First-principles data

Task: estimate the PBEsol+DMFT result for rhombohedral Ru$_3$Se$_4$ (R$\bar{3}$m, no. 166).
Answer: maximum long-time d-shell magnetic moment in the paramagnetic phase 0.353 μB, largest unscreened (instantaneous) d-shell local moment 1.595 μB and quasiparticle mass enhancement factor m*/m$_b$ 1.302

Task: estimate the PBEsol+DMFT result for ilmenite-type lithium metaniobate.
Answer: maximum long-time d-shell magnetic moment in the paramagnetic phase 0.053 μB and largest unscreened (instantaneous) d-shell local moment 1.365 μB

Q: What does PBEsol+DMFT give for rhombohedral CrMnF$_6$ (R$\bar{3}$, no. 148)?
A: The maximum long-time d-shell magnetic moment in the paramagnetic phase is 3.900 μB and the largest unscreened (instantaneous) d-shell local moment is 3.942 μB.

Q: What does PBEsol+DMFT give for Mo (Im-3m)?
A: The maximum long-time d-shell magnetic moment in the paramagnetic phase is 0.093 μB, the largest unscreened (instantaneous) d-shell local moment is 1.751 μB and the quasiparticle mass enhancement factor m*/m$_b$ is 1.101.